Computed values

hexagonal TmCrS3 (space group P6322, hexagonal) was studied in HSE06 (remark: 4f levels left out), where its calculated Eg (direct) equals 2.44 eV and its calculated SOC-corrected band gap equals 2.25 eV.
Within HSE06, monoclinic ordered CsSn0.5Ge0.5Te2 (space group C2, monoclinic) is found to have a calculated Eg (direct) of 1.15 eV.
Within HSE06, trigonal InGeAsS (space group P3m1, trigonal) is found to have a calculated Eg (direct) of 1.20 eV.
LaO(O3) (space group Pmn21) was studied in HSE06, where its calculated Eg (direct) equals 3.09 eV.
Within HSEsol, monoclinic IrSiTe (space group P21/c, monoclinic) is found to have a calculated Eg (direct) of 1.86 eV, a calculated SOC-corrected band gap of 1.62 eV, a crystal density of 10.29 g cm⁻³ and an energy above the lowest-energy combination of other phases of -61 meV atom⁻¹.
rhombohedral InSiTe3 (space group R-3, rhombohedral) was studied in HSE06+D3, where its calculated Eg (direct) equals 1.28 eV, its crystal density equals 6.03 g cm⁻³ and its energy above the lowest-energy combination of other phases equals -60 meV atom⁻¹.
tetragonal ordered PbSe0.2S0.8 (space group I4/m, tetragonal) was studied in HSE06, where its calculated Eg (direct) equals 0.85 eV.
Tl3AlSi2Te6 (space group P-31c) was studied in HSE06, where its calculated Eg (direct) equals 1.40 eV.